We ran DFT (PBEsol) on ScFeSi in No. 62 and found that its bulk modulus is 152 GPa. We ran DFT (r2SCAN) on Li2HfN2 in P-3m1 and found that its volume is 9.9 Å³ per atom. We ran DFT (r2SCAN) on the (031) face of Ta$_{7}$Nb$_{8}$PbC$_{16}$ in No. 2 and found that its work function is 3.54 eV. We ran r2SCAN+rVV10 on PbLa$_{2}$Br$_{2}$ in No. 164 and found that its density is 6.09 g/cm³, its energy above competing phases is 11 meV/atom and its cohesive energy is 4.52 eV/atom.